First-principles data

According to DFT (PBEsol), atomic fluorine adsorbed on the (111) surface of copper (Cu) (Fm-3m) (hcp-hollow F, 3-fold coordinated by terrace Cu in the middle of a terrace 12.4 Å across, non-reconstructed (557) slab with close-packed A-type edges (square microfacets), 7.6 Å of step per F atom) (remark: converged only to about 0.04 eV) has a ΔΦ relative to the clean surface of 0.19 eV.

According to DFT (PBEsol), the solute Mn on the (110) surface of Mo (Im-3m) (unreconstructed, with the step along [1-11], on the vicinal (5 4 -1) surface with terraces 11.5 Å wide, one Mn per 8.1 Å of step, with Mn in place of a top-layer Mo atom in the terrace's middle) (remark: converged only to about 0.04 eV) has a ΔΦ relative to the clean surface of 0.00 eV.